SevenNet-l3i5 (machine-learned potential) run on K3Na3Nb8P5O35 [R32, #155] finished: formation energy = -2.46 eV per atom
SG4 run on Ba2Y2TeSe3H2 [Fmmm, #69] finished: electron effective mass = 0.36 electron masses